{"compound": "N2OTi2", "space_group": "#1", "method": "derived from a search for surface states (r2SCAN)", "remark": "may differ on a face or cut of like energy; a learned potential puts a cut that couldn't be used 0.44 J/m² lower", "share of the crystal's semilocal gap that the face keeps [%]": 48}
{"compound": "Ag2MgSiTe4", "space_group": "#121", "method": "derived from a search for surface states (r2SCAN+rVV10)", "share of the crystal's semilocal gap that the face keeps [%]": 100}
{"compound": "rock-salt SrTe", "space_group": "Fm-3m", "method": "derived from a search for surface states (r2SCAN+rVV10)", "share of the crystal's semilocal gap that the face keeps [%]": 100}
{"compound": "ordoñezite (O6Sb2Zn)", "method": "derived from a search for surface states (r2SCAN)", "remark": "may differ on a face or cut of like energy", "share of the crystal's semilocal gap that the face keeps [%]": 59}
{"compound": "OsSbTe", "space_group": "P21/c", "method": "derived from a search for surface states (r2SCAN)", "remark": "may differ on a face or cut of like energy", "share of the crystal's semilocal gap that the face keeps [%]": 25}
{"compound": "Sn2P2Se6", "space_group": "P21/c", "method": "derived from a search for surface states (r2SCAN+rVV10)", "share of the crystal's semilocal gap that the face keeps [%]": 100}
{"compound": "CdN2Si", "space_group": "#33", "method": "derived from a search for surface states (r2SCAN+rVV10)", "share of the crystal's semilocal gap that the face keeps [%]": 76}
{"compound": "Pb5SeTe4", "space_group": "#139", "method": "derived from a search for surface states (r2SCAN+rVV10)", "remark": "may differ on a face or cut of like energy", "share of the crystal's semilocal gap that the face keeps [%]": 100}
{"compound": "sulvanite-type Cu3TaTe4", "method": "derived from a search for surface states (r2SCAN+rVV10)", "share of the crystal's semilocal gap that the face keeps [%]": 95}
{"compound": "BiInO3", "space_group": "Pna21", "method": "derived from a search for surface states (r2SCAN)", "remark": "may differ on a face or cut of like energy; a learned potential puts a cut that couldn't be used 0.13 J/m² lower", "share of the crystal's semilocal gap that the face keeps [%]": 87}
{"compound": "wurtsalt N2ZnZr", "method": "derived from a search for surface states (r2SCAN)", "remark": "a learned potential puts a cut that couldn't be used 0.15 J/m² lower", "share of the crystal's semilocal gap that the face keeps [%]": 94}
{"compound": "CMgN2", "space_group": "#166", "method": "derived from a search for surface states (r2SCAN)", "share of the crystal's semilocal gap that the face keeps [%]": 100}